Simulation summary

Q: What does binary-encounter-Bethe (BEB) theory on G0W0 levels//ωB97X-D3(BJ) give for gaseous SbH2(NEt2) (name: (diethylamido)dihydridoantimony) (remark: not checked against measurements)?
A: The total EI cross section (10 eV) is 0.405 Å², the total EI cross section (12 eV) is 1.25 Å², the total EI cross section (15 eV) is 3.62 Å², the total EI cross section (20 eV) is 8.24 Å², the total EI cross section (30 eV) is 14.7 Å² and the total EI cross section (50 eV) is 19.4 Å².

Q: What does PW6B95-D3(BJ)//ωB97X-D3(BJ) give for an intermediate in the gas-phase ligand metathesis BBr3 + BCl3 → BBr2Cl + BBrCl2 (singlet, with both the old and the new bonds) (remark: not checked against measurements)?
A: The enthalpy relative to the separated reactants at 298 K is 59.4 kJ/mol.